compound; space group; functional; shear modulus μ [GPa]; E [GPa]
nickel palladium oxide (NiPd3O4); Pmna; r2SCAN+U; 42; 118